At the r2SCAN+rVV10 level, a surface W atom (bonded to 2 O and 10 W, and to F of the adsorbate; 1.2 Å below the adsorbate-free surface's top heavy atom) beside reacted MoF6 (split into F5Mo (on O and W) and F (on W)) on W(110)-(2×1) with 0.5 ML of O in threefold hollow sites (coverage = 0.88/nm2) (remark: other products may be lower) shows a min. W-O bond distance of 2.01 angstrom, a longest W–O bond length of 2.12 angstrom, a min. W-W bond distance of 2.69 angstrom, a d$_{max}$(W–W) of 3.29 angstrom and an interatomic distance of the W-F bond (substrate to adsorbate) of 2.36 angstrom.